ScHgGaAl [Pmmm]
functional: r²SCAN
volume: 18.4 Å³/atom

RuRhPtAl$_{3}$ [Amm2], -3% biaxial strain in the (001) plane
functional: HSE
computed band gap: 0.00 eV

ZrSe$_{2}$Br$_{2}$ [C2/m], -3.6% biaxial strain in the (001) plane, other dimensions held
functional: r2SCAN+D3(BJ)
lowest optical phonon at the zone centre (negative if imaginary): 64.32 cm⁻¹

Na$_{2}$KPO$_{4}$ [I$\bar{4}$2m]
functional: r²SCAN
remark: without LO-TO splitting
top optical phonon: 1003 cm-1